First-principles data

PBEsol ΔSCF on r2SCAN+rVV10 geometries run on dried amorphous SiO2 substrate with exposed, strained silicon sites and 1.4 × 10¹⁴ free OH groups per cm², O atom (in CH3O3S; bonded to S; one of 2 alike) of reacted MeSO3H (split into CH3O3S (on Si) and H (on O)), adsorbed at an areal density of 0.69/nm² (remark: its lab check passed, but had no case like this; one small patch, and a learned potential made the glass; the surface is metastable, as it has a lower form; other products may be lower) finished: BE(O 1s) relative to E_vac of the surface prior to adsorption (single-line experimental calibration) = 538.33 eV, O 1s binding energy shift relative to the substrate peak = 0.15 eV
RPBE ΔSCF on r2SCAN+rVV10 geometries run on distorted cubic TaN(100) without adsorbates, O atom (bonded to Ta of the surface) of reacted N2O (split into N2 (on Ta) and O (on Ta)), adsorbed at an areal density of 0.65/nm² (remark: its lab check passed, but had no case like this; the thin slab distorts; the surface is metastable, as it has a lower form; the slab is probably too thin, so it may be 0.4 eV off; other products may be lower) finished: O 1s binding energy (referenced to the Fermi level, calibrated to one measured line) = 529.99 eV
PBEsol ΔSCF on r2SCAN+rVV10 geometries run on amorphous InGaZnO4 with 6.9 OH per nm², O atom (in C10H14InO4; bonded to C and In; accepting an H bond from O; one of 4 alike) of the adsorbed product of the step O-H* + In(acac)3 → O-In(acac)2* + Hacac, coverage 0.86 per nm² (remark: its lab check passed, but had no case like this; one small patch, and a learned potential made the glass; the surface is metastable, as it has a lower form; the product may have lower forms) finished: BE(O 1s) relative to E_vac of the surface prior to adsorption (single-line experimental calibration) = 536.45 eV, O 1s binding energy shift relative to the substrate peak = 1.81 eV
r2SCAN ΔSCF on r2SCAN+rVV10 geometries run on Ir(111)-(2×2)-O (θ = 1/4, fcc sites), surface O atom (bonded to H and 2 Ir; 0.4 Å above the adsorbate-free surface's top heavy atom) beside the adsorbed product of the step RuCp2 → C10H9Ru* + H* (RuCp2 dissociates at a C-H bond of a ring), adsorbed at an areal density of 0.98/nm² (remark: its lab check passed, but had no case like this; the product may have lower forms) finished: O 1s binding energy (referenced to the Fermi level, calibrated to one measured line) = 530.31 eV
PBEsol ΔSCF on r2SCAN+rVV10 geometries run on O-precovered Ru(0001) (0.25 ML, hcp sites, 2×2), O atom (bonded to C, and to 2 Ru of the surface) of intact adsorbed butanal, adsorbed at an areal density of 0.99/nm² (remark: its lab check passed, but had no case like this) finished: O 1s binding energy (referenced to the Fermi level, calibrated to one measured line) = 530.83 eV
HSE06 ΔSCF on r2SCAN+rVV10 geometries run on hydroxylated m-HfO2(-111) slab with 2.3 singly coordinated and 2.3 bridge-bonded OH groups per nm² of surface, O atom (bonded to C and Si; accepting an H bond from O) of intact adsorbed (3-aminopropyl)triethoxysilane, adsorbed at an areal density of 0.76/nm² (remark: its lab check passed, but had no case like this; partly dissociated, with a bond stretched by over 18%; a bond of the surface opens) finished: BE(O 1s) relative to E_vac of the surface prior to adsorption (single-line experimental calibration) = 536.86 eV, O 1s binding energy shift relative to the substrate peak = 1.66 eV
HSE06 ΔSCF on r2SCAN+rVV10 geometries run on β-Si3N4(0001) with 6.0 F and 6.0 NH per nm², O atom (in C4H12HfO4; bonded to C and Hf; one of 2 alike) of reacted Hf(OMe)4 (turned into C4H12FHfO4 (with F from the slab, on Si)), adsorbed at an areal density of 0.67/nm² (remark: its lab check passed, but had no case like this; other products may be lower) finished: BE(O 1s) relative to E_vac of the surface prior to adsorption (single-line experimental calibration) = 536.17 eV
PBEsol ΔSCF on r2SCAN+rVV10 geometries run on hydroxylated wurtzite ZnO(0001), with 5.6 bridging OH per nm², surface O atom (bonded to H and Zn, and to Al of the adsorbate; donating an H bond to O; 0.6 Å above the adsorbate-free surface's top heavy atom; one of 2 alike) beside reacted AlMe2Cl (split into C2H6Al (on O) and Cl (on Zn)), coverage 0.92 per nm² (remark: its lab check passed, but had no case like this; the slab has an unscreened polarization field; the slab's own field lowers the top's lines by roughly 0.2 eV against the substrate's; other products may be lower) finished: BE(O 1s) relative to E_vac of the surface prior to adsorption (single-line experimental calibration) = 534.58 eV, O 1s binding energy shift relative to the substrate peak = 1.06 eV
HSE06 ΔSCF on r2SCAN+rVV10 geometries run on bare AlN(10-10) surface, O atom (bonded to Mo, and to Al of the surface) of intact adsorbed MoO2Cl2, adsorbed at an areal density of 1.08/nm² (remark: its lab check passed, but had no case like this; partly dissociated, with a bond stretched by over 18%; at best metastable, as a reacted form is lower; less sure, as electrons probably drifted into a level that the hole pulls down) finished: BE(O 1s) relative to E_vac of the surface prior to adsorption (single-line experimental calibration) = 536.25 eV
PBEsol ΔSCF on r2SCAN+rVV10 geometries run on bare amorphous Al2O3 substrate, surface O atom (bonded to H and 2 Al; donating an H bond to O; 0.2 Å below the adsorbate-free surface's top heavy atom) beside reacted H2O (split into OH (on Al) and H (on O)), adsorbed at an areal density of 0.90/nm² (remark: one small patch, and a learned potential made the glass; other products may be lower) finished: BE(O 1s) relative to E_vac of the surface prior to adsorption (single-line experimental calibration) = 537.78 eV, O 1s binding energy shift relative to the substrate peak = 0.89 eV
r2SCAN ΔSCF on r2SCAN+rVV10 geometries run on TiN(111) slab capped by a complete O plane in place of the next N plane, with one O–H bond per three capping O atoms, surface O atom (bonded to 3 Ti; accepting an H bond from N; 0.1 Å below the adsorbate-free surface's top heavy atom) beside intact adsorbed NMe3, adsorbed at an areal density of 1.08/nm² (remark: its lab check passed, but had no case like this; an idealized termination; the hole is probably overscreened in this small cell) finished: O 1s binding energy (referenced to the Fermi level, calibrated to one measured line) = 530.72 eV
HSE06 ΔSCF on r2SCAN+rVV10 geometries run on hydroxylated anatase TiO2 (001) facet with 4.7 singly coordinated OH groups per nm², O atom (in C6H15O3Ti; bonded to H and Ti; accepting an H bond from O, donating an H bond to O) of the adsorbed product of the step O-Ti(OiPr)3* + H2O → O-Ti(OH)(OiPr)2* + iPrOH (earlier: Ti(OiPr)4 binds at O-H and loses OiPr as iPrOH), adsorbed at an areal density of 0.78/nm² (remark: its lab check passed, but had no case like this; the real surface's full reconstruction is left out; the product may have lower forms) finished: BE(O 1s) relative to E_vac of the surface prior to adsorption (single-line experimental calibration) = 536.82 eV, O 1s binding energy shift relative to the substrate peak = 1.06 eV
r2SCAN ΔSCF on r2SCAN+rVV10 geometries run on O-covered Mo(110) (0.50 ML, threefold sites, 2×1), surface O atom (bonded to 3 Mo, and to Si of the adsorbate; 0.3 Å above the adsorbate-free surface's top heavy atom) beside reacted SiHMe3 (split into C3H9Si (on O) and H (on Mo)), adsorbed at an areal density of 0.89/nm² (remark: its lab check passed, but had no case like this; other products may be lower) finished: O 1s binding energy (referenced to the Fermi level, calibrated to one measured line) = 531.38 eV
PBEsol ΔSCF on HSE06 geometries run on ZrO2/SiO2 on Si(001), mean line of the regular O atoms inside the amorphous SiO2 on the channel's lower face in a stack (remark: one small model of the interface; includes this model's interface dipole) finished: O 1s core-electron binding energy (CEBE) from the Si VBM, anchored to one measured line = 532.43 eV
PBEsol ΔSCF on r2SCAN+rVV10 geometries run on bare C54-TiSi2(001), O atom (bonded to H and C, and to Ti of the surface) of intact adsorbed EtCOOH, coverage 0.64 per nm² (remark: its lab check passed, but had no case like this; the thin slab distorts; the surface is metastable, as it has a lower form; a bond of the surface opens) finished: O 1s binding energy (referenced to the Fermi level, calibrated to one measured line) = 533.85 eV
HSE06 ΔSCF on r2SCAN+rVV10 geometries run on bare Si(100), with buckled dimers (p(2×2)), O atom (bonded to H and Si, and to Si of the surface) of intact adsorbed SiMe3(OH), coverage 0.85 per nm² (remark: its lab check passed, but had no case like this; at best metastable, as a reacted form is lower) finished: BE(O 1s) relative to E_vac of the surface prior to adsorption (single-line experimental calibration) = 539.01 eV